First-principles data

rev-vdW-DF2 run on reaction Hf(NH2)Cp2Cl* → Hf(NH2)Cp2* + Cl* on Hf/N-terminated HfN(100) finished: hafnium-chlorine distance in the activated complex (bond being broken) = 3.35 Å, transition-state imaginary-mode wavenumber with immobile slab atoms, sign dropped = 57 cm^-1, net adsorbate charge at the transition state from Bader analysis = -1.38 e, ZPE correction to Ea,fwd = -0.05 eV